Calculated properties

We ran SevenNet-l3i5 (machine-learned potential) on hexagonal ZrNiP [#189] (remark: without LO-TO splitting) and found that its top zone-centre optical mode is 311 cm^-1.
When 1T-titanium diselenide (-2% equibiaxial strain in (0001)) is calculated with r2SCAN+D3(BJ), the relative change in the (0001) interplanar spacing is 1.265 %.
We ran DFT-LDA on CuAu-ordered GaP0.5As0.5 and found that its elastic stiffness c33 is 128.8 GPa, its elastic stiffness c44 is 61.67 GPa, its Poisson's ratio (Hill) is 0.257, its estimated Vickers hardness (empirical correlation) is 7.349 GPa, its longitudinal wave velocity of the polycrystalline aggregate is 5.562 km/s and its v_t (polycrystal) is 3.180 km/s.
We ran DFT (PBE) on monoclinic HfPt3SSe7 [#6] and found that its theoretical E_g is 0.00 eV.
We ran rev-vdW-DF2 on rhombohedral ordered Ge0.2Si0.8C [#160] (at 1.5 GPa) and found that its ΔV/V_0 is -1.835 %.
We ran DFT (PBE) on Na3ScCl6 [P21/c] (-0.8% biaxial strain in the (001) plane) and found that its energy difference ΔE with respect to the unstrained lattice is 0.427 meV atom⁻¹ and its ⟨σ_∥⟩ (tension positive) is -0.350 GPa.
We ran r2SCAN meta-GGA on CoPtCu [P3m1] and found that its net magnetic moment μ is 0.74 μB per atom.
When tetragonal Sb2OSe2 [#129] is calculated with MACE-MPA-0+D3(BJ) (machine-learned potential), the lowest zone-centre optic mode frequency (negative when imaginary) is -91.64 cm^-1.
We ran DFT (PBE) on orthorhombic Ge2Si [#63] and found that its K_0 is 70 GPa.
In the lab, CaF2 (Fm-3m) shows a smallest direct gap of 11.7 eV (fluorite, single crystal, Γ15-Γ1 interband transition, above exciton peak, reflection spectra). We ran PBE+D3(BJ) on cubic calcium fluoride and found that its theoretical minimum direct energy gap is 7.530 eV.
When tetragonal SrAl2HfO6 [#121] is calculated with MACE-MPA-0 (machine-learned potential), the formation energy is -3.16 eV/atom.
We ran WC on La2WS6 [R-3] (remark: doubtful) and found that its density of states within about 0.2 eV of the Fermi energy is 0.159 states/eV per atom.